First-principles data

| Formula | Space group | System | Theory | Remark | Result | expt. |
|---|---|---|---|---|---|---|
| BeCdSnO4 | I-4 | - | r²SCAN+D3(BJ) | doubtful | hole conductivity effective mass (directional harmonic mean) 2.070 m_e | - |
| P2O3 (phosphorus trioxide) | R3m | - | HSE06+D3 | - | mass density 2.129 g cm⁻³; mean nearest-neighbour distance 1.631 Å; unit-cell edge length a 4.897 Å; ⟨d⟩ from the P site to its 3 NNs 1.631 Å | P2O3 (P21/m): density 2.14 g/cm³ |
| Nb6NiAu | Pm-3 | - | SevenNet-l3i5 (machine-learned potential) | - | volume 17 Å^3/atom | - |
| TiW3S7Te | P3m1 | - | r²SCAN+D3(BJ) | - | C33 53.55 GPa; C44 13.48 GPa; polycrystalline Poisson's ratio ν (Hill average) 0.233 | - |
| P2TeS8 | C2/m | - | rVV10 | doubtful: it relaxed to a cell whose proportions differ from the given one's by over 8% | volume 26 Å^3/atom | - |
| CaRuPb2O6 | R3 | R3 ordered phase, 71% dissimilar pairs | HISS | doubtful | calculated Eg 0.3 eV | - |
| NbW2Re4 | I4mm | - | DFT-LDA | - | average DOS within approximately ±0.2 eV of the Fermi level 0.864 states/eV per atom | - |
| CuBS2 | P2_1 | - | GGA-PBEsol | - | ΔEf -0.3 eV/atom | - |